r2SCAN on HSE06 geometries predicts that the Hf(Al)–Hᵢ center in corundum (Al₂O₃) (charge +1, spin 1/2, about C1 symmetry, nucleus: Al with 6 O at 1.89 to 1.93 Å and 1 H at 1.93 Å, 1.93 Å from the atom with the most spin) (remark: this charge is never the stable one) has a ²⁷Al nuclear quadrupole coupling constant (NQCC) of 0.58 MHz and a spin density integrated over the atom's Voronoi cell of -0.004 electrons.